Calculated properties

Q: What does DFT-PBE give for LiAg<sub>7</sub> (Fm-3m)?
A: The DOS near E<sub>F</sub> (about ±0.2 eV) is 0.282 states/eV per atom, the Hill shear modulus is 28.12 GPa, the E<sub>VRH</sub> is 75.50 GPa, the elastic constant C<sub>11</sub> is 98.74 GPa, the elastic constant C<sub>12</sub> is 70.41 GPa and the elastic constant C<sub>44</sub> is 44.39 GPa.

Task: estimate the DFT-PBE result for hcp Gd (P6<sub>3</sub>/mmc).
Answer: calculated energy band gap 0.0 eV
As measured, it has a band gap of 0 eV (α, a metal, no gap).

Task: estimate the DFT-r2SCAN result for HfMoN<sub>2</sub> (P-3m1) (+2.25% uniaxial strain along [1-100], other dimensions held).
Answer: DOS near E<sub>F</sub> (about ±0.2 eV) 0.341 states/eV per atom

Task: estimate the DFT-PBE result for ZnSiN<sub>2</sub> (P3m1).
Answer: average electron effective mass 0.23 mₑ

Q: What does rev-vdW-DF2 give for Cu<sub>3</sub>SSe<sub>2</sub> (P4/nmm)?
A: The density is 5.786 g/cm^3, the average nearest-neighbor distance ⟨d<sub>NN</sub>⟩ is 2.369 angstrom, the length of lattice vector a is 3.732 angstrom, the length of lattice vector c is 15.69 angstrom and the average distance from the Cu site to its 8 nearest neighbors is 2.517 angstrom.

Q: What does DFT-PBEsol give for L12 FePd<sub>3</sub> (Pm-3m) (+1.6% biaxial strain in the (110) plane)?
A: The volume is 14 Å³ per atom.

Q: What does HSE06@PBE give for a nanosheet of Sb<sub>2</sub>Se<sub>3</sub>?
A: The calculated lowest direct bandgap is 1.345 eV.

Q: What does RPBE give for K4ZnP2 (C2221) (+1.5% biaxial strain in the (001) plane)?
A: The average electron effective mass is 0.27 mₑ.

Task: estimate the DFT-PBE result for ordered Zr<sub>0.5</sub>Ti<sub>2.5</sub>N<sub>2</sub>O<sub>3</sub> (Cm) (+1% biaxial strain in the (001) plane).
Answer: average electron effective mass 1.32 mₑ

Task: estimate the DFT-PBE result for VW<sub>3</sub>CN<sub>3</sub> (Cm).
Answer: volume 11 Å³ per atom

Task: estimate the PET-OMat-S (machine-learned potential) result for SnSi<sub>2</sub>O<sub>6</sub> (C2).
Answer: volume 15 Å³ per atom

Task: estimate the DFT-PBE result for sinoite (Si<sub>2</sub>N<sub>2</sub>O) (+1% biaxial strain in the (001) plane).
Answer: harmonic average of the effective mass of holes over crystal directions 2.083 mₑ, E<sub>strain</sub> 2.577 meV/atom and mean biaxial stress (tension positive) 3.494 GPa

Task: estimate the DFT-PBEsol result for AuPdSn<sub>2</sub> (P-31m) (at 2 GPa).
Answer: volume 21 Å³ per atom

Task: estimate the PET-OMAD-S (machine-learned potential) result for Hf2ZrCN2 (C2) (C2 order).
Answer: formation energy -1.7 eV/atom

Q: What does rVV10 give for PbSeO3 (P21/m) (remark: without LO-TO splitting)?
A: The top zone-centre optical mode is 725 cm^-1.

Q: What does r2SCAN+rVV10 give for trigonal Se (P3<sub>2</sub>21) (+1% biaxial strain in the (0001) plane, other dimensions held)?
A: The E<sub>strain</sub> is 0.266 meV/atom and the mean biaxial stress (tension positive) is 0.290 GPa.

Task: estimate the GFN1-xTB (tight binding) result for post-perovskite Ga<sub>2</sub>O<sub>3</sub>.
Answer: ΔE relative to C2/m 351.8 meV/atom

Task: estimate the DFT (LDA) result for GeSc<sub>2</sub>SeTe<sub>3</sub> (Imm2) (+1.5% uniaxial strain along [010]).
Answer: E<sub>strain</sub> 2.451 meV/atom and uniaxial stress (+ tensile, − compressive) 2.188 GPa

Task: estimate the MACE-MPA-0 (machine-learned potential) result for Sr₂HfRuO₆ (C2/m).
Answer: formation energy -2.7 eV/atom

Task: estimate the PET-MAD-S 1.6 (machine-learned potential) result for Li<sub>2</sub>NbBiO<sub>6</sub> (R-3) (-2% biaxial strain in the (11-20) plane).
Answer: volume 11 Å³ per atom

Task: estimate the DFT-PBE result for Ga<sub>2</sub>NP (P-4m2) (-2.4% uniaxial strain along [100]).
Answer: lowest ω<sub>opt</sub>(Γ) (< 0 if imaginary) 125.5 cm^-1

Task: estimate the rev-vdW-DF2 result for CuGaO<sub>2</sub> (Cmc2<sub>1</sub>) (+1.5% biaxial strain in the (010) plane).
Answer: E<sub>strain</sub> 1.259 meV/atom and mean biaxial stress (tension positive) 1.310 GPa

Q: What does DFT-PBE give for W<sub>2</sub>MoC<sub>3</sub> (P-6m2)?
A: The volume is 10 Å³ per atom.

Q: What does RPBE+SOC give for TaSi<sub>3</sub>C<sub>4</sub> (P3m1)?
A: The DOS near E<sub>F</sub> (about ±0.2 eV) is 0.292 states/eV per atom.